First-principles data

| Compound | Space group | Case | Method | Remark | Result |
|---|---|---|---|---|---|
| AgCuIn2Bi2 | F222 | - | PBEsol | - | lowest Γ-point phonon frequency excluding acoustic modes (imaginary reported as negative) 36.79 1/cm |
| Sc₄Ir₃Ni | I4/mmm | point defect Co_Ir (site 1 of 2), 1 out of 12 | r²SCAN | - | ΔE_sub 1.90 eV |
| HfMoN₂(100) slab | Pnma | 5.4 Å thick film | BLYP | - | near-Fermi-level density of states (DOS, window half-width ≈ 0.2 eV) 0.454 states/eV per atom |
| Sc₃In₂GaN₆ | P3̄m1 | point defect V_N (q = 0) (next to 6 Sc), 36-atom host supercell | r²SCAN | - | calculated maximum gap around the Fermi energy 0.618 eV; calculated occupied-unoccupied gap 0.000 eV |
| SrSn2O3 | Cmcm | - | MACE-MPA-0 (machine-learned potential) | - | atomic volume 19.4 Å³/atom |
| Zn2SnGeN4 | I-4 | In substituting for Zn (site 1 of 2), 1 in 8 | HSE06 | - | calculated maximum gap around the Fermi energy 1.589 eV; calculated occupied-unoccupied gap 0.000 eV |
| Hg₂MgZnSe₄ | I4̄ | - | OFR2 | - | atomic volume 26.4 Å³/atom |
| M-type LuTaO4 | C2/c | Fe substituting for Ta, 1 in 4 | AM05 | - | net spin magnetic moment per cell 3 Bohr magnetons; largest on-site spin moment 2.229 Bohr magnetons |
| Ag₇Cu₃(110) slab | P4mm | 6.0 Å thick film | PBEsol | doubtful | near-Fermi-level density of states (DOS, window half-width ≈ 0.2 eV) 0.314 states/eV per atom |
| Nb₃Au₂ | I4/mmm | - | TM | - | near-Fermi-level density of states (DOS, window half-width ≈ 0.4 eV) 0.660 states/eV per atom |
| VMo₄Si₁₀ | I4/mmm | - | SevenNet-0 (machine-learned potential) | - | G_VRH 57.87 GPa; VRH-averaged elastic modulus E 158.0 GPa; second-order elastic constant C11 263.5 GPa; second-order elastic constant C12 144.8 GPa; second-order elastic constant C13 143.9 GPa; second-order elastic constant C33 398.0 GPa |
| YCuSTe | P2₁/c | - | PBEsol | - | G_VRH 35.09 GPa; VRH-averaged elastic modulus E 90.84 GPa; VRH Poisson's ratio 0.295; aggregate compressional wave velocity VP 4.392 km s⁻¹; S-wave velocity of the polycrystalline material 2.370 km s⁻¹; elastic-constant Debye temperature TD 286.7 K |
| Sr₆AgIn | C2/m | point defect Inᵢ (q = 0), 32-atom cell, μi = μi(pure element) | PET-MAD-S 1.6 (machine-learned potential) | - | defect formation enthalpy ΔHf -0.64 eV |
| Ga₂Al₄N₃P₃ | Cm | point defect V_Ga (q = 0) (3-fold site), 24-atom cell, μi = μi(pure element) | r²SCAN | - | defect formation enthalpy ΔHf 4.75 eV |
| B₈As₃P₅ | Cm | - | GFN1-xTB (tight binding) | - | Γ-point frequency of the computational cell's topmost phonon branch 759.8 1/cm; mixing enthalpy with respect to P63mc BP and P63mc BAs 11.95 meV atom⁻¹ |
| HfZrTaTe₆ | Cm | - | PET-OMat-S (machine-learned potential) | doubtful: it includes the strain energy of another functional's geometry | formation energy -0.67 eV atom⁻¹ |
| La₅AuSn₂(100) slab | Pbam | 12.1 Å thick film | PBEsol | - | electron work function 2.54 eV |
| Ta₃WSe₈ | Cm | free-standing 2D crystal, 1 ML | r2SCAN+D3(BJ) | - | ⟨dNN⟩ 2.563 angstrom; thickness between the outermost atoms 3.388 angstrom; cell length a 3.418 angstrom; cell length b 11.85 angstrom |
| Ti₆Mo₂SiC₃ | C2 | point defect V_Mo (q = 0), 24-atom cell, μi = μi(pure element) | PET-OMAD-S (machine-learned potential) | - | defect formation enthalpy ΔHf 0.10 eV |
| MnFe₅Ni₆(100) slab | C2/m | 6.1 Å thick film | MEAM (force field) | - | surface energy 1.94 J m⁻² |
| Hf₂BN | Cmcm | - | mBEEF | doubtful: it includes the strain energy of another functional's geometry | formation energy -1.28 eV atom⁻¹ |
| permanganate of potash (KMnO₄) | Pnma | (001) face, 7.4 Å thick film | PET-MAD-S 1.6 (machine-learned potential) | - | surface energy 0.17 J m⁻² |
| Zn₄B₆O₁₃ | I4̄3m | point defect Cu_Zn, 1 out of 8 | r²SCAN | - | net spin magnetic moment per cell 1 Bohr magnetons; largest on-site spin moment 0.691 Bohr magnetons |
| Zr₃GeO₈ | I4̄2m | point defect La_Zr (4-fold site), 1 out of 6 | DD-RSH-CAM | - | calculated maximum gap around the Fermi energy 5.172 eV; calculated occupied-unoccupied gap 0.000 eV; net spin magnetic moment per cell 1 Bohr magnetons; largest on-site spin moment 0.198 Bohr magnetons |
| iron(II) diphosphate (Fe₂P₂O₇) | C2/m | (010) face, 11.9 Å thick film | PBEsol+DMFT | - | largest persistent d-electron local moment in the paramagnet 3.884 Bohr magnetons; max. d-shell μ_inst 3.899 Bohr magnetons |
| stannite Cu₂CdSnTe₄ | - | - | HSE06 | - | calculated occupied-unoccupied gap 0.673 eV |
| hafnium trisulphide (HfS₃) | P2₁/m | point defect La_Hf, 1 out of 8 | rVV10 | - | net spin magnetic moment per cell 1 Bohr magnetons; largest on-site spin moment 0.072 Bohr magnetons |
| Mg2SiO4 | Fddd | (001) surface, 5.4 Å film | HISS | doubtful: it includes the strain energy of another functional's geometry | surface energy 1.18 J m⁻² |
| Mg2YAg | F-43m | (110) surface, 5.0 Å film | PBEsol | - | surface energy 0.98 J m⁻² |
| yttrium orthotantalate (YTaO₄) | Pmn2₁ | (110) face, 9.7 Å thick film | r²SCAN | doubtful: the cells may differ in a second way, such as a distortion that only some of them made, so their differences needn't come from the stated change | conduction band minimum below the vacuum level 2.35 eV |
| ScHfZrAl₃ | Imm2 | - | HSE06 | doubtful: it includes the strain energy of another functional's geometry | formation energy -0.45 eV atom⁻¹ |
| LaPdAs(112̄0) slab | P6₃/mmc | 8.7 Å thick film | HSE06 | - | calculated VBM–CBM gap 0.48 eV |